MgPb2SnTe2S2 in P2/m, no. 10
functional: PET-OMat-S (machine-learned potential)
remark: doubtful: the cell and its end members may not have kept one structure
energy of mixing from MgPb2SnTe4 and MgPb2SnS4 in the P2/m structure: 76.86 meV/atom